DFT results

crystal & space group & case & functional & remark & mean in-plane tensile surface stress [N/m] \\
\hline
Sc3SbSe2 & C2/c & (10-1) face, Sc3SbSe2-terminated, with Sc3SbSe2 beneath & DFT (r2SCAN) & - & 1.9 \\
wolframite-type nickel(II) molybdate & - & (111) face, O-terminated, with O and O beneath & r²SCAN+U & - & 0.9 \\
Ag2PdO2 & Immm & (011) surface, ending in Ag over O & DFT (r2SCAN) & - & 1.1 \\
HfAu4In & C2/m & (100) surface, ending in 2 Au over HfIn & DFT (r2SCAN) & - & 2.2 \\
Ga6AuCa & P4/mmm & (101) face, terminated by half a layer of Ca, with Ga beneath & DFT (r2SCAN) & - & 1.3 \\
Al2AuSr & Cmcm & (001) face, Al-terminated, with SrAu beneath & DFT (r2SCAN) & - & 0.2 \\
FeB-type MnB & Pnma & (210) surface, ending in B over Mn & DFT (r2SCAN) & - & 2.5 \\
InNi2Y2 & P4/mbm & (201) face, Ni-terminated, with Y beneath & DFT (r2SCAN) & - & 1.0 \\
Co3Hf2Si4 & Pbcn & (100) face, terminated by half a layer of Co, with Si beneath & DFT (r2SCAN) & - & 1.7 \\
AlPtHo & Pnma & (001) face, Ho-terminated, with Pt beneath & DFT (r2SCAN) & - & 2.0 \\
CdHg3Te4 & Pmn21 & (110) face, CdTe-terminated, with HgTe beneath & r²SCAN+rVV10 & - & 0.2 \\
Pd5Ba & P6/mmm & (10-10) face, terminated by half a layer of BaPd, with Pd beneath & DFT (r2SCAN) & - & 1.1 \\
Os2HoSi2 & I4/mmm & (103) face, Os-terminated, with Si beneath & DFT (r2SCAN) & - & 0.5 \\
SmIr3B2 & P6/mmm & (10-11) surface, ending in half a plane of Ir over B & DFT (r2SCAN) & - & 0.1 \\
Mn5Ge3 & P63/mcm & (10-12) surface, ending in Ge over Mn & DFT (r2SCAN) & - & 0.2 \\
L12 Al3Lu & - & (110) face, terminated by half a layer of Al, with LuAl beneath & DFT (r2SCAN) & - & 0.4 \\
K2Ni(H2P2O7)2·2H2O & P-1 & (100) face, terminated by H (out of HO), with O (out of HO) and K beneath & r²SCAN+U & - & 0.1 \\
AlGa2AsTe3 & Cm & (010) face, AlGa2AsTe3-terminated, with AlGa2AsTe3 beneath & r²SCAN+rVV10 & - & 0.2 \\
CuSi64 & R-3m & (10-11) face, terminated by 8 Si, with 8 Si, 8 Si, 8 Si and Cu beneath & DFT (r2SCAN) & - & 0.7 \\
anti-Th3P4-type Bi3La4 & - & (100) face, terminated by half a layer of Bi, with 2 La beneath & r²SCAN+rVV10 & - & 0.3 \\
Sn2AgSb3 & Cc & (010) face, AgSnSb2-terminated, with Sn2Sb2 beneath & r²SCAN+rVV10 & - & 0.1 \\
silver sulfocyanide (AgSCN) & C2/c & (10-1) face, terminated by half a layer of Ag2N2, with C beneath & DFT (r2SCAN) & - & 0.2 \\
PbMgEu & Pnma & (100) face, Eu-terminated, with Mg beneath & DFT (r2SCAN) & - & 0.4 \\
α-W2La2O9 & - & (100) face, terminated by half a layer of O, with half a layer of O and O beneath & DFT (r2SCAN) & - & 1.0 \\
Sc4N3 & R-3m & (10-11) face, Sc-terminated, with N, Sc, Sc, N and N beneath & DFT (r2SCAN) & - & 1.9 \\
wurtzite-stannite SnHgAg2Se4 & - & (110) face, HgSe-terminated, with AgSe beneath & r²SCAN+rVV10 & - & -0.1 \\
CdZn2S3 & Cc & (010) surface, ending in CdZnS over S & DFT (r2SCAN) & - & 0.1 \\
AgSbSO2F6 & P21/c & (010) surface, ending in O (out of SO) over F, F, O, S (out of SO) and 2 F & DFT (r2SCAN) & - & 0.3 \\
SmK3As2S8 & C2/c & (11-1) face, terminated by half a layer of K, with half a layer of K, half a layer of K and 3 S beneath & r²SCAN+rVV10 & 4f levels left out & 0.2 \\
IrBa3O5 & Immm & (011) face, terminated by half a layer of Ba, with O, Ba and O beneath & DFT (r2SCAN) & - & -0.1 \\
Sn2ZnGd & P4/nmm & (112) face, Sn-terminated, with Gd2Zn2Sn2 beneath & DFT (r2SCAN) & - & 1.1 \\
HoAuPb & F-43m & (100) surface, ending in half a plane of Au over HoPb & DFT (r2SCAN) & - & 0.4 \\